Formula; Symmetry; System; Theory; Result
hexagonal InHf4GeC2; P-6m2, #187; -; r2SCAN meta-GGA; "absolute value of the nuclear quadrupole coupling constant of germanium 98.8 MHz; frequency of the uppermost Ge NQR line 16.5 MHz; principal EFG component Vzz at the C site 0.18 ×10²¹ V/m²; C quadrupolar asymmetry parameter ηQ 0.00"
monoclinic VC2O6; P21/c, #14; -; r²SCAN+U; net magnetic moment μ 0.11 μB per atom
monoclinic Ba2TeSe4; P21/m, #11; -; r²SCAN+rVV10; "pressure derivative of the band gap -9.8 meV/GPa; calculated bandgap volume deformation potential αV 0.32 eV; calculated hydrostatic deformation potential of the lowest direct gap (dE/d ln V) 0.32 eV; bulk modulus −V(∂P/∂V) 32.3 GPa"
tetragonal AgGdSe2; I41md, #109; 155Gd Mössbauer spectrum; r²SCAN+rVV10; "Gd Mössbauer isomer shift with respect to a source in SmPd3 0.52 mm/s; electric quadrupole interaction parameter eQV_zz for gadolinium -0.82 mm/s; principal EFG component Vzz at the Gd site -1.86 ×10²¹ V/m²; Gd quadrupolar asymmetry parameter ηQ 0.68"
rhombohedral HgRb2Cs2P2; R-3m, #166; -; r²SCAN+rVV10 shifted to the HSE06 gap; "calculated onset energy in excess of the band gap Eg 0.80 eV; direct absorption edge (α = 10 μm⁻¹) 2.61 eV; direct optical absorption coefficient α at λ = 589 nm 0.41 per μm; ideal solar cell efficiency η (thickness L = 0.5 μm, direct absorption) 12.4 %"
hexagonal SnCuY; P63/mmc, #194; -; r2SCAN meta-GGA; "number of electrons in occupied 5p states per Sn atom 3.4; EF-referenced center of mass of the occupied Sn 5p partial DOS -2.60 eV"
cubic SnZrBa2O6; Fm-3m, #225; -; r2SCAN meta-GGA; "B/G ratio 1.63; longitudinal wave velocity 6.65 km s⁻¹; vt 3.86 km s⁻¹; average sound speed v_avg 4.28 km s⁻¹; Debye temperature 524 K; minimum lattice thermal conductivity 1.3 W m⁻¹ K⁻¹"
tetragonal Al4Zn; I4/m, #87; -; r2SCAN meta-GGA; "absolute value of the nuclear quadrupole coupling constant of aluminum 1.38 MHz; frequency of the uppermost Al NQR line 0.365 MHz"
triclinic C12H11BrO4S; P-1, #2; -; r²SCAN+rVV10; effective mass of electrons 3.60 m_e
GaAlV2O6; R3; -; r²SCAN+U; "dNN(Al–O) 1.86 Å; dNN(Ga–O) 1.91 Å; dNN(V–O) 1.99 Å"
rhombohedral RhNi3Ca2; R-3m, #166; -; r2SCAN meta-GGA; E_f -0.24 eV atom⁻¹
tetragonal Sn4BiS5; I4, #79; -; r²SCAN+rVV10; DOS at the Fermi level (SOC included) 0.23 per eV per atom